First-principles data

β-Ga2O3 (space group C2/m), Cr on Ga's site, octahedral Ga site, neutral, 3 unpaired electrons, 1e20 defects/cm³ by HSE06 (partly with r2SCAN force constants) + T-matrix and Boltzmann transport (remark: the same calculation in r2SCAN missed its lab check; leaves out scattering by the defect's spin or reorientation; the longest shear waves are probably too slow) -> avg. phonon-defect relaxation rate 1/τ<sub>def</sub> (f = 1 THz) 0.045 ns⁻¹
a-InGaZnO (In:Ga:Zn = 1:1:4), O atom (bonded to 1 Ga and 2 Zn; 3.31 Å from the defect) at interstitial H (charge -1; as H on metal; nearest metals Zn at 1.6 Å, Zn at 2.0 Å, Zn at 2.5 Å, Zn at 2.7 Å and Zn at 3.1 Å) by HSE06 on r2SCAN geometries (remark: such values missed their lab check; a learned potential made the glass; usually not the lowest form at this charge) -> ¹⁷O quadrupolar coupling constant C_Q 4.58 MHz